Zn3OF4 [P-4m2]
functional: r2SCAN+rVV10
theoretical E_g (direct): 2.94 eV